near-interface Ge dangling bond with two Si and one Ge back-bonds at SiO2 on strain-relaxed Si0.25Ge0.75(001), 0.9 Å into the Si0.25Ge0.75 from interface 1, total charge +1, reaction: Ge-H → bare Ge + H in a nearby bond
functional: HISS
remark: one path at one site in one model; an end point may not be fully relaxed; the products have a lower arrangement; the same calculation in HSE06 missed its lab check
final-state energy relative to the neutral passivated site and a hole at the valence-band top of Si0.25Ge0.75: 2.18 eV